DFT results

hydroxylated bixbyite In$_2$O$_3$(111) surface with 3.4 bridging OH groups per nm², In atom (in CH4InO; bonded to O and C, and to 2 O of the surface) of the adsorbed product of the step O-InMe2* + H2O → O-InMe(OH)* + CH4 (earlier: InMe3 binds at O-H and loses Me as CH4), adsorption density 0.56 nm⁻²
functional: HSE06 ΔSCF on r2SCAN+rVV10 geometries
remark: not checked against measurements; the product may have lower forms
core-level In 3d5/2 binding-energy shift (relative to In bonded to 3 C in gaseous InMe3): -1.21 eV

Zn-substituted Si$_3$Ge (P-4m2, 6.25% of Ge atoms replaced, dopant density 7.5×10²⁰ cm⁻³), ordered-alloy model without spin-orbit coupling, periodic arrangement of neutral dopant atoms, undoped bulk r2SCAN cell dimensions
functional: HSE06 on r2SCAN geometries
remark: this method missed its lab check
theoretical change in the band gap (undoped host with as many holes in jellium): -0.019 eV
optical effective mass (undoped host with as many holes in jellium): 0.371 m_e
unscreened plasma energy (undoped host with as many holes in jellium): 2.37 eV

amorphous In-Ga-Zn oxide (In:Ga:Zn = 1:1:2), Zn atom (bonded to 4 O; 2.43 Å from the defect) at interstitial H (charge -1; as a hydroxyl; nearest metals Ga at 2.3 Å, Zn at 2.4 Å, In at 3.0 Å, Ga at 3.1 Å and In at 3.1 Å)
functional: DFT (r2SCAN)
remark: not checked against measurements; a learned potential made the glass; it may ionize in a larger cell; metals trap two of the electrons, and in HSE06 such forms are almost never as stable as charge +1; without the cell's charged background, about 0.2 eV higher per unit of positive charge; with the core hole its sign may differ
initial-state Zn 1s binding-energy shift (relative to its element's mean in the defect-free film): -0.04 eV
initial-state Zn 1s binding-energy shift (relative to the same atom without the defect): -0.27 eV

beta-N$_4$Si$_3$, P$_{N}$ defect, 6h N site, q = -2, P in an off-site configuration
functional: DFT (r2SCAN)
displacement of P from the lattice site: 0.78 Å

bare Ir(111), ordered monolayer of the phosphonic acid C12H27O3P (R-PO(OH)2 → RPO3* + H2, R = dodecyl), 4.49 molecules per nm², 2 per cell
functional: rev-vdW-DF2
number of gauche bonds in the tails: 0 per cell
mean number of bonds to the surface: 3 per molecule
mean bond length from the molecule's O to the surface's Ir: 2.06 Å

Ag substituting for Ir at the Σ5 (310)[001] symmetric tilt grain boundary in IrAl with the CsCl structure, solute coverage of one atom per 0.85 nm²
functional: RPBE
remark: not checked against measurements
Rice-Wang change in the work of separation per solute atom (negative if embrittling) (solute at its most stable site on either fracture surface): -0.96 eV

product complex of the gas-phase ligand exchange Cu(acac)2 + Al(CH3)3 → Cu(acac)(CH3) + Al(acac)(CH3)2, doublet; acac: acetylacetonate
functional: ωB97X-D3(BJ)
Cu-O distance (bond that the reaction breaks): 2.10 Å
Cu-O Mayer bond order (bond that the reaction breaks): 0.25
Al-C distance (bond that the reaction breaks): 4.56 Å
Al-C Mayer bond order (bond that the reaction breaks): 0.00
Cu-C distance (bond that the reaction forms): 1.95 Å
Cu-C Mayer bond order (bond that the reaction forms): 1.02

α-phase Al$_2$O$_3$(0001) surface after hydroxylation, with an areal density of bridging OH of 15.3 nm⁻², reaction O-AlMe(OiPr)* + O3 → O-Al(OiPr)(OOOMe)* (oxidant's insertion; following O-H* + AlMe2(OiPr) → O-AlMe(OiPr)* + CH4; the grafted Al is bonded to one O and one OH of the surface), periodic surface cell, 1.37 nm²
functional: RPBE//r2SCAN+rVV10
remark: not checked against measurements
adsorption energy before reaction (negative if bound): 0.03 eV

CCC* → C2* + C* on aluminum/copper-terminated θ-CuAl$_2$(101)
functional: harmonic transition-state theory on RPBE//rev-vdW-DF2
remark: the surface itself rearranges
log10 of the forward rate constant in s⁻¹ (200 °C): -3.0
log10 of the forward rate constant in s⁻¹ (300 °C): -0.2
log10 of the forward rate constant in s⁻¹ (400 °C): 1.8
log10 of the backward rate constant in s⁻¹ (300 °C, per site at unit coverages): 5.7

In-N bond-breaking step in wet etching of InN (modeled by the InF$_2$(H$_2$O)-NHIn(OH)$_2$(H$_2$O) cluster) by liquid water, hydrolysis in pure water, 3 additional explicit water molecules
functional: ωB97M-V/C-PCM//B3LYP-D4
remark: this method missed its lab check; the metal has fewer neighbors than in many solids, so may react far more easily than its film; the metal may hold too few waters; ωB97M-V's barriers on metals are below measured ones; forms with a further bridge, which can be much lower, were left out
Gibbs energy barrier at 25 °C (largest rise from the reactants or any minimum reached first): 70.6 kJ/mol
log10 of the Eyring rate per bond in s⁻¹ (25 °C, in pure water): 0.4

W self-diffusion along the coincidence interface of W(110) with Al-terminated α-Al2O3(0001), matched at 11:4 surface cells, rotated by 7.1°, Al2O3 strained by 3% and -3.4%
functional: DFT (PBEsol)
remark: the same calculation in r2SCAN missed its lab check; an idealized interface; the cell's two interfaces act on each other across the thin layer
migration barrier of the W vacancy (along [-111]): 2.67 eV
migration barrier of the W vacancy (along [1-12]): 2.67 eV

cubic O$_3$Y$_2$ (Ia$\bar{3}$, #206), nearest-neighbor Va$_{O}$–Al$_{Y}$ pair, charge +2, C1 symmetry, local vibrational mode: the highest of 3
functional: DFT (r2SCAN)
remark: its lab check passed, but had no case like this; the structure may be metastable in r2SCAN
harmonic wavenumber: 665 cm-1
harmonic wavenumber (¹⁸O in place of ¹⁶O at an O 1.82 Å from the defect's Al): 660 cm-1

amorphous 2:1:3 indium-gallium-zinc oxide, Zn atom (bonded to 5 O; to 4 O without the defect; 2.61 Å from the defect) at interstitial H (charge +1; as a hydroxyl; nearest metals Ga at 2.2 Å, Zn at 2.4 Å, Zn at 2.6 Å, Ga at 2.9 Å and In at 2.9 Å)
functional: LAK on r2SCAN geometries
remark: such values missed their lab check; a learned potential made the glass
quadrupole coupling C_Q of ⁶⁷Zn: -18.7 MHz

MgSe$_2$Zn (P$\bar{4}$m2, #115), Ru$_{Zn}$ defect, ordered phase of the alloy
functional: r2SCAN+rVV10
Bader charge of the Ru atom (defect charge +2): 0.59 e
Bader charge of the Ru atom (defect charge +1): 0.58 e
Bader charge of the Ru atom (defect charge 0): 0.65 e
Bader charge of the Ru atom (defect charge -1): 0.35 e

Ge$_4$S$_3$Se (P$\bar{1}$, #2), Li$_{i}$ defect, ordered phase of the alloy
functional: DD-RSH-CAM
distance from the Li atom to its nearest neighbour, S (charge +1): 2.32 Å

amorphous 2:1:1 indium-gallium-zinc oxide, In atom (bonded to 6 O; 3.21 Å from the defect) at an O vacancy holding two H (charge +2; as one H on metal and a hydroxyl; the missing O was bonded to 1 In, 2 Ga and 1 Zn; nearest metals Ga at 1.7 Å, Zn at 2.0 Å, In at 2.2 Å, Ga at 2.9 Å and In at 3.8 Å)
functional: HSE06 on r2SCAN geometries
remark: such values missed their lab check, which had only other elements; a learned potential made the glass
quadrupole coupling C_Q of ¹¹⁵In: 101 MHz